In3SeF7, neutral F vacancy (site 1 of 3) in a sheet, 33-atom cell by WC (remark: doubtful) → total spin moment ms of the cell 0.500 Bohr magnetons, maximum site-projected spin moment 0.042 Bohr magnetons
IrGeP (#31), point defect Ge_Ir^{0}, 24-atom cell, chemical potentials of the pure elements by PBEsol → E_f 3.4 eV
Fe4GaGe3 (#146), point defect V_Ga^{0}, supercell of 32 atoms by PBEsol+DMFT → highest long-lived on-site d-electron moment in the paramagnetic (PM) phase 1.146 Bohr magnetons, largest equal-time local magnetic moment of any d shell 2.005 Bohr magnetons
MnFeNi6 (P4/mmm), neutral Ni vacancy (next to 2 Fe, 2 Mn and 8 Ni), 32-atom cell, from the pure elements by PBEsol → E_f 2.0 eV
Ti2W (#139), (110) slab, t_film = 11.3 Å by PBEsol → WF 4.6 eV
TbNbO4 (#15) by PBEsol → a 7.003 Å, lattice parameter b 10.96 Å, unit cell dimension c 5.062 Å, density 7.146 g/cm³, mean NN distance 1.958 Å, cell angle beta (conventional cell) 130.9 degrees
ordered Mg0.25Hg0.5Zn0.25S (#160) by PBEsol → cell volume per atom 23 Å^3/atom
Al2PBi (#122), point defect O_P, 1/8 substitution by r²SCAN → ΔE_sub -0.8 eV
MoWFe4Pt6 (I4/mmm) by TM (remark: doubtful: it includes the strain energy of another functional's geometry) → E_f -0.2 eV atom⁻¹
NaAgC2 (P4/mmm) by r²SCAN+rVV10 → computed electronic band gap 1.0 eV
NaRhSe2 (#166), point defect Ni_Rh, 1/7 substitution by PBEsol → total spin moment ms of the cell 1 Bohr magnetons, maximum site-projected spin moment 0.536 Bohr magnetons
ordered Cd0.625Hg0.375O (#1) by HSE06+D3(BJ) → computed electronic band gap 1.6 eV